Simulation summary

Crystal	Theory	Remark	Result
amorphous 53HfO2-28WO3-12GeO2-7TiO2 (mol%)	r2SCAN with HSE06's shift	a learned potential made the glass	calculated Tauc gap 4.10 eV; refractive index at 633 nm 2.003
a-Si0.77Y0.23O1.063N0.548	r2SCAN with HSE06's shift	a learned potential made the glass	calculated Tauc gap 5.04 eV; refractive index at 633 nm 1.819
amorphous 54SiO2-46CaO (mol%)	r2SCAN with HSE06's shift	a learned potential made the glass	calculated Tauc gap 6.41 eV; refractive index at 633 nm 1.626
amorphous 76.5TiO2-17.3La2O3-6.2Nb2O5 (mol%)	r2SCAN with HSE06's shift	a learned potential made the glass	calculated Tauc gap 4.33 eV; refractive index at 633 nm 2.218
amorphous 51.1ZrO2-37.8HfO2-11.1Sc2O3 (mol%)	r2SCAN with HSE06's shift	a learned potential made the glass	calculated Tauc gap 5.29 eV; refractive index at 633 nm 2.109
a-Si24Ge15Sb10S51	r2SCAN with HSE06's shift	a learned potential made the glass; this method failed a lab check: Tauc gap, between like materials	calculated Tauc gap 1.41 eV
amorphous 52Nb2O5-30Bi2O3-18La2O3 (mol%)	r2SCAN with HSE06's shift	a learned potential made the glass	calculated Tauc gap 3.93 eV; refractive index at 633 nm 2.245
amorphous 41Nb2O5-26La2O3-20Al2O3-13Bi2O3 (mol%)	r2SCAN with HSE06's shift	a learned potential made the glass	calculated Tauc gap 4.09 eV; refractive index at 633 nm 2.115
a-Hf0.77Zr0.17Si0.06O1.505N0.33	r2SCAN with HSE06's shift	a learned potential made the glass	calculated Tauc gap 4.15 eV; refractive index at 633 nm 2.209
non-crystalline aluminum hafnium oxynitride (Hf/(Al+Hf) = 0.27, N/(N+O) = 0.46)	r2SCAN with HSE06's shift	a learned potential made the glass	calculated Tauc gap 4.16 eV; refractive index at 633 nm 2.068
amorphous Ta35Ti35Al30 oxide	r2SCAN with HSE06's shift	a learned potential made the glass	calculated Tauc gap 4.33 eV; refractive index at 633 nm 2.068
amorphous 94ZrO2-6HfO2 (mol%)	r2SCAN with HSE06's shift	a learned potential made the glass	calculated Tauc gap 5.00 eV; refractive index at 633 nm 2.207
a-Ge34P11Te35Se20	r2SCAN with HSE06's shift	a learned potential made the glass; this method failed a lab check: Tauc gap, between like materials	calculated Tauc gap 0.628 eV
a-As23Ge14S40Se23	r2SCAN with HSE06's shift	a learned potential made the glass; this method failed a lab check: Tauc gap, between like materials	calculated Tauc gap 2.22 eV
a-As30Ge24S26Se20	r2SCAN with HSE06's shift	a learned potential made the glass; this method failed a lab check: Tauc gap, between like materials	calculated Tauc gap 1.39 eV
amorphous 65.3In2O3-21.5WO3-13.2SiO2 (mol%)	r2SCAN with HSE06's shift	a learned potential made the glass	calculated Tauc gap 3.02 eV; refractive index at 633 nm 2.036
amorphous In76Al17W7 oxide	r2SCAN with HSE06's shift	a learned potential made the glass	calculated Tauc gap 2.99 eV; refractive index at 633 nm 2.035
amorphous Al71Ti29 oxide	r2SCAN with HSE06's shift	a learned potential made the glass	calculated Tauc gap 4.28 eV; refractive index at 633 nm 1.923
amorphous 77.8TiO2-8.1Ta2O5-14.1ZnO (mol%)	r2SCAN with HSE06's shift	a learned potential made the glass	calculated Tauc gap 3.97 eV; refractive index at 633 nm 2.382
amorphous Hf43Y37La15Al5 oxide	r2SCAN with HSE06's shift	a learned potential made the glass	calculated Tauc gap 5.47 eV; refractive index at 633 nm 2.031
amorphous 44.3Al2O3-47.3ZrO2-8.4La2O3 (mol%)	r2SCAN with HSE06's shift	a learned potential made the glass	calculated Tauc gap 5.46 eV; refractive index at 633 nm 1.912
amorphous 91.9SiO2-8.1P2O5 (mol%)	r2SCAN with HSE06's shift	a learned potential made the glass	calculated Tauc gap 7.95 eV; refractive index at 633 nm 1.483
amorphous Si62Al21Ba11Y6 oxide	r2SCAN with HSE06's shift	a learned potential made the glass	calculated Tauc gap 6.72 eV; refractive index at 633 nm 1.565
amorphous Ga22Ge5Te73	r2SCAN with HSE06's shift	a learned potential made the glass; this method failed a lab check: Tauc gap, between like materials	calculated Tauc gap 0.753 eV